First-principles data

low-density amorphous structure of InGaZnO₄ at 5.53 grams per cubic centimetre, O atom (bonded to 2 In and 1 Ga; 3.88 Å from the defect) at interstitial H (charge -1; as H on metal; nearest metals Zn at 1.7 Å, Zn at 1.7 Å, Ga at 3.3 Å, Zn at 3.5 Å and In at 3.7 Å); HSE06 on r2SCAN geometries (remark: such values missed their lab check; a learned potential made the glass; usually not the lowest form at this charge); quadrupole coupling C_Q of ¹⁷O 6.20 MHz